With r²SCAN+rVV10, we obtain for the (20-1) AgCuIn2Te2Se2 surface (No. 5) (Se termination above AgIn, from the bulk band edges) an ionisation energy of 5.14 eV.
Calculations on vacancy-mediated Ag self-diffusion in K2Ag2GeS4 (No. 70) (ion charge: 1, path: the easiest) with HSE06 on a learned potential's paths yield a migration energy ΔE_m of 0.79 eV.
With r²SCAN with HSE06 band edges, we obtain for Co on Li's site in Li8Nb2O9 (P-1) (site 2i at 0.29 0.63 0.05) (remark: further charges may be stable) a (+1/0) donor level above the valence band of 3.56 eV and a (+1/0) donor level below the conduction band of 1.38 eV.
Calculations on the (21-30) ZnO surface (No. 186) (ZnO (out of Zn3O3) termination above Zn2O2 (out of Zn3O3) and Zn2O2, from the bulk band edges) with r2SCAN meta-GGA yield an ionisation energy of 6.09 eV. When ZnO (zincite, P63mc) is measured, the ionisation energy is 7.8 eV (film, nanostructure, nanocrystalline coating, surface not cleaned in vacuum, XPS valence band edge).
Calculations on Ca on Hf's site next to interstitial F in monoclinic HfO2 (P21/c) with HSE06 hybrid DFT (remark: Ca_Hf–F_i(-1) can rearrange into a lower defect; the host may rearrange around Ca_Hf–F_i(-1); Ca_Hf–F_i can rearrange into a lower defect; the host may rearrange around Ca_Hf(0); F_i can rearrange into a lower defect) yield an E_bind (positive means attraction) for Ca_Hf^0 + F_i^-1 ⇌ (Ca_Hf–F_i)^-1 of 1.93 eV.
With r²SCAN with HSE06 band edges, we obtain for interstitial O in Ba3(VO)2(PO4)4 (P-1) a (+2/+1) double donor level above the valence band of 0.32 eV, a (+2/+1) double donor level below the conduction band of 2.89 eV, a (+1/0) donor level above the valence band of 1.39 eV, a (+1/0) donor level below the conduction band of 1.83 eV, a (0/−2) transition level above the valence band of 2.30 eV and a (0/−2) transition level below the conduction band of 0.92 eV.
Calculations on Al on Si's site in rhombohedral Ca3SiO5 (R3m) (site 3a at 0 0 0.66) with r²SCAN with HSE06 band edges (remark: further charges may be stable; The perfect crystal gains by a distortion that a defect or a carrier set off in another calculation, so it is probably unstable at 0 K, and these numbers are for the undistorted form) yield a (0/−1) acceptor level above the valence band of 1.41 eV and a (0/−1) acceptor level below the conduction band of 3.41 eV.
With r2SCAN meta-GGA, we obtain for the neutral Ge vacancy (V_Ge) in Sc2GeN (No. 166) (Ge-rich limit) an unrelaxed defect formation energy of 1.96 eV.
Calculations on the vanadium self-interstitial in zircon-type ScVO4 (at the chemical potential limit most favorable to the defect) with r²SCAN with HSE06 band edges (remark: further charges may be stable) yield a ΔH_f (E_F = E_VBM + E_g/2) of 0.15 eV.
Calculations on the (01-1) GaV2O5 surface (No. 2) (Ga termination above a half-occupied layer of O, O and V) with r2SCAN meta-GGA yield a surface energy γ of 1.17 J m-2.
Calculations on the (100) surface of CaLaAl3O7 (Cmm2) (ending in half a plane of O over La2Al2O4, from the bulk band edges) with HSE06 hybrid DFT yield an ionisation energy of 7.24 eV.
Calculations on the (01-12) CaMn(BO3)2 surface (No. 148) (a half-occupied layer of O termination above B, O, a half-occupied layer of O and CaMn, from the bulk band edges) with HSE06 hybrid DFT yield an electron affinity of 4.85 eV.